DFT results

Q: What does r2SCAN+rVV10 give for LaTeCl (space group Pnma)?
A: The theoretical direct band gap is 1.18 eV and the theoretical E_g (with SOC) is 1.01 eV.

Q: What does hybrid DFT (HSE06) give for Sr8Sb5Br (space group I-4)?
A: The theoretical direct band gap is 1.57 eV, the theoretical E_g (with SOC) is 1.40 eV and the theoretical min. direct gap (incl. SOC) is 1.40 eV.

Q: What does r2SCAN+rVV10 give for C6H18B3Cl6N3Si3 (space group R3c)?
A: The theoretical direct band gap is 5.83 eV.

Task: estimate the hybrid DFT (HSE06) result for Al2(CN2)3 (space group R-3c).
Answer: theoretical direct band gap 4.21 eV and theoretical E_g (with SOC) 4.18 eV

Task: estimate the hybrid DFT (HSE06) result for C26H20N2O2S4 (space group P-1).
Answer: theoretical direct band gap 1.54 eV and theoretical E_g (with SOC) 1.51 eV

Task: estimate the hybrid DFT (HSE06) result for Bi2GaSe4Cl (space group C2/m).
Answer: theoretical direct band gap 1.60 eV, theoretical E_g (with SOC) 1.30 eV and theoretical min. direct gap (incl. SOC) 1.40 eV

Task: estimate the hybrid DFT (HSE06) result for AlAgLa2Te5 (space group Cmc21).
Answer: theoretical direct band gap 1.38 eV, theoretical E_g (with SOC) 1.15 eV and theoretical min. direct gap (incl. SOC) 1.27 eV

Task: estimate the hybrid DFT (HSE06) result for Tl2BeSnS4 (space group I-4).
Answer: theoretical direct band gap 2.99 eV, theoretical E_g (with SOC) 2.18 eV and theoretical min. direct gap (incl. SOC) 2.71 eV

Task: estimate the hybrid DFT (HSE06) result for MgSrO2 (space group Pnma).
Answer: theoretical direct band gap 5.25 eV and theoretical E_g (with SOC) 5.25 eV

Task: estimate the r2SCAN+U result for V2BaF8 (space group C2/m).
Answer: theoretical direct band gap 1.80 eV

Q: What does hybrid DFT (HSE06) give for RuK2ONBr5 (space group Pnma)?
A: The theoretical direct band gap is 3.11 eV and the theoretical E_g (with SOC) is 3.09 eV.

Q: What does hybrid DFT (HSE06) give for InMgTlBr6 (space group P312)?
A: The theoretical direct band gap is 3.28 eV, the theoretical E_g (with SOC) is 3.09 eV and the theoretical min. direct gap (incl. SOC) is 3.15 eV.

Task: estimate the hybrid DFT (HSE06) result for Tm2Te4O11 (space group C2/c) (remark: 4f levels left out).
Answer: theoretical direct band gap 4.70 eV, theoretical E_g (with SOC) 4.59 eV and theoretical min. direct gap (incl. SOC) 4.67 eV

Task: estimate the hybrid DFT (HSE06) result for CrHgCsBr6 (space group P312).
Answer: theoretical direct band gap 3.07 eV and theoretical E_g (with SOC) 2.93 eV

Q: What does hybrid DFT (HSE06) give for MoBr6 (space group R-3)?
A: The theoretical direct band gap is 0.78 eV, the theoretical E_g (with SOC) is 0.60 eV and the theoretical min. direct gap (incl. SOC) is 0.60 eV.

Task: estimate the hybrid DFT (HSE06) result for MgAgAs-type SnAuTm (remark: 4f levels left out).
Answer: theoretical direct band gap 1.47 eV